First-principles data

| Formula | Case | Theory | Remark | Fermi-contact term A_iso for As-75, atom of highest spin density, q = 0 [MHz] |
|---|---|---|---|---|
| near-interface arsenic vacancy in the Al2O3/Ga-terminated GaAs(001) stack | 1.7 Å into the GaAs from interface 1, the upper cation-terminated (001) face of GaAs against Al2O3, site bonded to 4 Ga | hybrid DFT (HSE06) | one site in one model; the defect moves or rebonds away from this site; this method missed its lab check | 391.2 |